| crystal | case | theory | remark | result |
|---|---|---|---|---|
| Si(111), with one OH on each top Si atom | etch step (*Si)3Si(OH) + HF(g) → (*Si)3SiF + H2O(g) (HF replacing OH), surface unit cell of 1.15 nm² | ωB97M-V//r²SCAN+rVV10 | not checked against measurements | adsorption energy of the unreacted molecule (negative = exothermic) -0.69 eV; ΔE_rxn (separated reactants → separated products) -0.29 eV; energy change from the separated reactants to the products as adsorbed, desorption not included -0.60 eV; energy of the desorbed gaseous product relative to its adsorbed state 0.31 eV |
| (0001) face of alpha-quartz SiO2 bearing 9.7 fluorine atoms per square nanometer | etch step (*O)SiF3 + HCl(g) → *OH + SiClF3(g) (HCl breaking the last Si-O back bond; once the site has reacted with 1 HF), 1.44 nm² supercell | rev-vdW-DF2//r²SCAN+rVV10 | not checked against measurements | adsorption energy of the pre-reaction complex (negative if exothermic) -0.18 eV; ΔE (separated reactants → separated products) 0.30 eV; energy of reaction from infinitely separated reactants to surface-bound products prior to desorption -0.06 eV; energy required to desorb the volatile reaction product 0.36 eV |